Computed values

When NbTi3O8 (P2/m, #10) is calculated with r2SCAN meta-GGA, the formation energy from the elements is -3.18 eV/atom. We ran r2SCAN meta-GGA on KMn2CuAs2 (I41md) and found that its formation energy from the elements is -0.46 eV/atom. When BiLaS3 (Pnma, #62) is calculated with HSE06+D3, the formation energy from the elements is -1.48 eV/atom. We ran r2SCAN+rVV10 on HgP2N4 (Ama2, #40) and found that its formation energy from the elements is -0.28 eV/atom.